Simulation summary

potassium thioantimonate (I-43m, #217) by r2SCAN + SOC → valence-band ΔSO 0.041 eV, spin-orbit-induced spin splitting in the valence band 0.00 meV, spin splitting of the conduction band 0.00 meV
Cs2LiCaBr5 (Cmc2_1, #36) by r2SCAN+rVV10 → m*h,a 1.9 m_e, mh* (∥ c) 26 m_e
Tl2MnCrF6 (I4/mmm, #139) by r2SCAN+U → minimum chromium–fluorine bond distance d_min 1.99 Å, minimum manganese–fluorine bond distance d_min 2.08 Å, minimum thallium–fluorine bond distance d_min 2.92 Å
Pd8GeAs2 (C2/m, #12) by DFT-r2SCAN → ΔEf -0.40 eV atom⁻¹
VNi (Pmma, #51) by DFT-r2SCAN → ⟨ε2^inter⟩ (800–2500 nm) 46
Y2Ni4InGe3 (P-4m2, #115) by DFT-r2SCAN → color coordinate L* 75, CIELAB a* (+ red, − green) 0.00, CIELAB b* 9, chroma C* 9
SrFe4Al8 (I4/mmm, #139) by r2SCAN + SOC → spin magnetisation 0.49 T
BaPb2Te3 (Immm, #71) by r2SCAN+rVV10 shifted to the HSE06 gap → zero-frequency electronic refractive index 3.50, electronic contribution to the dielectric constant 12.2, n(589 nm) 5.17, optical anisotropy Δn in the long-wavelength limit 0.272, Δn(589 nm) 1.623, absorption threshold for vertical transitions at α = 1 μm⁻¹ 1.97 eV
Cu12Au3Ga (P4/mmm, #123) by DFT-r2SCAN → Cu 3d electron count per atom (filled states) 9.8, mean energy of the filled copper 3d states measured from the Fermi level -2.92 eV, Au 5d electron count per atom (filled states) 9.7, mean energy of the filled gold 5d states measured from the Fermi level -5.24 eV, Ga 4s electron count per atom (filled states) 1.4, mean energy of the filled gallium 4s states measured from the Fermi level -7.20 eV
Ba2SrAl2Ge2 (Immm, #71) by DFT-r2SCAN → Ba 5p electron count per atom (filled states) 6.0, mean energy of the filled barium 5p states measured from the Fermi level -14.24 eV, Al 3p electron count per atom (filled states) 2.5, mean energy of the filled aluminum 3p states measured from the Fermi level -2.66 eV, Ge 4s electron count per atom (filled states) 1.5, mean energy of the filled germanium 4s states measured from the Fermi level -8.31 eV
La6Bi3Te2Se (C2/m, #12) by r2SCAN+rVV10 → D(EF) 0.45 per eV per atom
Sc4AgInAl2 (R-3m, #166) by DFT-r2SCAN → shear elastic modulus 34.4 GPa, E-modulus 90.4 GPa, negative ratio of transverse to axial strain 0.31, ρ_calc 4.65 g/cm3, bulk modulus 81.1 GPa, elastic anisotropy (universal index) 6.0